Simulation summary

Q: What does transition-state theory on r2SCAN-D4//PBE0-D3(BJ) give for the gas-phase reaction InMe2(dmp) + NH3 → InMe2(NH2) + NMe2Pr (dmp: 3-dimethylaminopropyl) (remark: not checked against measurements; the barrier from the reactants' complex may be much higher)?
A: The log10 of the effective first-order rate constant in s⁻¹ for 100 Pa of coreactant at 200 °C is -8.3, the log10 of the effective first-order rate constant in s⁻¹ for 100 Pa of coreactant at 300 °C is -6.4 and the log10 of the effective first-order rate constant in s⁻¹ for 100 Pa of coreactant at 400 °C is -5.1.

Task: estimate the transition-state theory on PBE0-D3(BJ) result for the gas-phase reaction Cu(Me-amd)2 + H2O → Cu(OH)(Me-amd) + HMe-amd (Me-amd: N,N'-dimethylacetamidinato) (remark: not checked against measurements; the saddle lies below the separated products; the reactants first form a complex; the barrier from the reactants' complex may be much higher).
Answer: log10 of the effective first-order rate constant in s⁻¹ for 100 Pa of coreactant at 200 °C 2.2, log10 of the effective first-order rate constant in s⁻¹ for 100 Pa of coreactant at 300 °C 2.2 and log10 of the effective first-order rate constant in s⁻¹ for 100 Pa of coreactant at 400 °C 2.3

Task: estimate the transition-state theory on r2SCAN-D4//PBE0-D3(BJ) result for the gas-phase reaction AsF3 + NH3 → AsF2(NH2) + HF (remark: not checked against measurements; the saddle lies below the separated products; the barrier from the reactants' complex may be much higher).
Answer: log10 of the effective first-order rate constant in s⁻¹ for 100 Pa of coreactant at 200 °C -2.3, log10 of the effective first-order rate constant in s⁻¹ for 100 Pa of coreactant at 300 °C -1.4 and log10 of the effective first-order rate constant in s⁻¹ for 100 Pa of coreactant at 400 °C -0.7

Q: What does transition-state theory on CCSD(T)//PBE0-D3(BJ) give for the gas-phase reaction MoMe6 + NH3 → MoMe5(NH2) + CH4 (remark: not checked against measurements; the barrier from the reactants' complex may be much higher)?
A: The log10 of the effective first-order rate constant in s⁻¹ for 100 Pa of coreactant at 200 °C is -7.0, the log10 of the effective first-order rate constant in s⁻¹ for 100 Pa of coreactant at 300 °C is -5.4 and the log10 of the effective first-order rate constant in s⁻¹ for 100 Pa of coreactant at 400 °C is -4.3.